Simulation summary

## amorphous InGaZnO4 (cooled at 270 K/ps), Zn atom (bonded to 4 O; 3.92 Å from the defect) at an O vacancy (charge 0; the missing O was bonded to 2 In and 1 Ga; nearest metals Ga at 1.1 Å, In at 2.0 Å, In at 3.0 Å, Zn at 3.2 Å and In at 3.6 Å)
r2SCAN results
remark: not checked against measurements; a learned potential made the glass; includes a lasting rearrangement of the glass; with the core hole its sign may differ
initial-state ΔBE(Zn 1s) vs. the Zn mean in the defect-free film: -0.36 eV
Zn 1s binding energy shift in the initial-state approximation, relative to the same atom without the defect: -0.09 eV

## amorphous In-Ga-Zn-O (In:Ga:Zn = 1:1:4), O atom (neighbours Ga at 1.87 Å (which has 4 O), Ga at 2.01 Å (5 O), Zn at 2.06 Å (4 O), Zn at 2.08 Å (4 O)), pristine, quenched model 2, 1 eV broadening, energies calibrated against the measured ZnO peak
r2SCAN with a full core hole results
remark: such values missed their lab check; a learned potential made the glass
O K-edge absorption onset at a cross section of 0.25 Mb: 533.06 eV
O K-edge XAS centroid (528–548 eV): 538.49 eV
X-ray absorption peak energy E_p (O K edge, 1st of 2 peaks): 535.4 eV
position of the 2nd of 2 oxygen K-edge absorption peaks: 537.1 eV

## amorphous In-Ga-Zn oxide (In:Ga:Zn = 1:1:2), Ga atom (bonded to 4 O at 1.82 to 1.91 Å), defect-free, quenched sample 2
r2SCAN with semicore states results
remark: such values missed their lab check; a learned potential made the glass; the sign means little, as η is near 1
⁷¹Ga quadrupolar coupling constant C_Q: -14.5 MHz

## α-cristobalite SiO2(101) slab with single (Q3) silanols at a coverage of 4.9 nm⁻², C atom (in CH3Cl3Ta; bonded to 3 H and Ta) of the adsorbed product of the step O-TaCl4* + AlMe3 → O-TaMeCl3* + AlMe2Cl (earlier: TaCl5 binds at O-H and loses Cl as HCl), adsorption density 0.61 nm⁻²
r2SCAN on r2SCAN+rVV10 geometries results
remark: the product may have lower forms
Bader atomic charge q(C) in the electronic ground state: -0.48 e
final-state Bader charge of C, including the core-hole charge: -1.26 e
ΔN_Bader of the adsorbate (core-hole state minus ground state, overestimates charge transfer): 0.16

## NaCl-type MgO with 4 Ca substituted for Mg per 16 formula units, one special quasirandom structure, stress-free, space group P1, pseudo-cubic axes ordered a ≤ b ≤ c
PBEsol on r2SCAN+rVV10 geometries results
remark: this method missed its lab check
ε_∞ along a: 3.44
relative permittivity at optical frequencies for E ∥ b: 3.44
ε_∞ (E ∥ c): 3.47

## gas-phase reaction Ga(OH) → Ga + OH
a collision-limit estimate on ωB97M(2)//PBE0-D3(BJ) results
remark: not checked against measurements
maximum possible log10 k∞ at 200 °C, k∞ in s⁻¹: -35.3
maximum possible log10 k∞ at 300 °C, k∞ in s⁻¹: -26.4
maximum possible log10 k∞ at 400 °C, k∞ in s⁻¹: -20.2

## BaSnO3 crystallized in a perovskite lattice, (110) film at 0% biaxial strain, space group Pm-3m, pseudocubic axes a ≤ b
PBEsol on r2SCAN+rVV10 geometries results
remark: not checked against measurements
average barium Born charge along a: 2.78 e
mean Born effective charge Z*_bb of Ba: 2.76 e
average Born effective charge of Ba along the c axis: 2.78 e
average tin Born charge along a: 4.44 e
mean Born effective charge Z*_bb of Sn: 4.44 e
average Born effective charge of Sn along the c axis: 4.44 e

## m-zirconia, F_i center, M_tot = 2 μ_B at q = +1, M_tot = 1 μ_B at q = 0, metastable state at q = +1
HSE06 + one-dimensional multiphonon theory results
remark: the same atoms are lower as another defect; the host also self-traps holes; near or past the s-wave limit, so it only shows fast capture; such values missed their lab check badly, and real capture can be far faster
direct multiphonon hole capture cross-section at 300 K, charge state 0: 1.5e-13 cm²
direct multiphonon hole capture cross-section at 150 K, charge state 0: 1.9e-13 cm²
direct multiphonon hole capture cross-section at 450 K, charge state 0: 1.4e-13 cm²
hole capture coefficient C_p at 300 K by direct multiphonon capture, initial charge state 0: 9.4e-07 cm³/s
E_a(σ_p) near 300 K, q = 0 before capture: -0.01 eV

## rocksalt-structured Ga0.75Sc0.25N with substitutional Y at a cation fraction of 4.17%, relaxed lattice parameters and positions (zero stress), one Ga34Sc12Y2N48 SQS, no configurational averaging
r2SCAN+rVV10 results
remark: not checked against measurements
lattice parameter a: 4.324 angstrom

## Cu(100) (clean surface), aniline adsorbed, supercell area 1.01 nm², p_gas = 10 Pa
transition-state theory on optB88-vdW//r2SCAN+rVV10 results
remark: not checked against measurements
log₁₀ of the equilibrium fractional surface coverage of the undissociated molecule at 250 °C, reactions excluded: -5.1

## gas-phase reaction SiFI3 → SiFI + I2
ωB97M(2)//PBE0-D3(BJ) results
remark: the same calculation in ωB97M-V missed its lab check on main-group barriers
enthalpy of activation at 298 K for a single step: 327.5 kJ/mol

## bare Si(001)-2×1, band of the antisymmetric deformation of SiH3 bonded to C (mixed with the umbrella of SiH3 bonded to C; 2 modes per cell) at the reacting site after the step SiH4(g) → SiH3* + H* (at the two atoms of one dimer (bare Si and bare C)), A_cell = 2.4 nm²
PBEsol results
remark: not checked against measurements; the product may have lower forms; rough, from few k-points
per-cell infrared absorption intensity summed over x and y in the surface plane: 210 km/mol